AuSbS2 (C2/m), at 4 GPa
functional: GGA-PBE
remark: doubtful
Fermi velocity averaged over the Fermi surface: 8.034 10⁵ m/s

AuCuSbBi (P3m1)
functional: r²SCAN
remark: doubtful
Fermi velocity averaged over the Fermi surface: 8.124 10⁵ m/s